First-principles data

The (110) surface plane of Zr4CN in Imma was studied in r2SCAN (remark: on (110), next to Zr), where its r2SCAN final-state (FS) energy of H2O split into neighbouring adsorbates equals -2.86 eV. The (11-20) surface plane of InPt2Tb in P63/mmc was studied in r2SCAN (remark: on (11−20), O next to In and Tb, H to Pt and Tb), where its r2SCAN final-state (FS) energy of H2O split into neighbouring adsorbates equals -2.05 eV. The (102) surface plane of Ti3Hf2Ge4 in P21/c was studied in r2SCAN (remark: on (102), O next to Hf and Ti, H to Ge), where its r2SCAN final-state (FS) energy of H2O split into neighbouring adsorbates equals -2.47 eV. The (100) surface of rock-salt ZrC in Fm-3m was studied in r2SCAN (remark: on (100), O next to Zr, H to C), where its r2SCAN final-state (FS) energy of H2O split into neighbouring adsorbates equals -1.09 eV.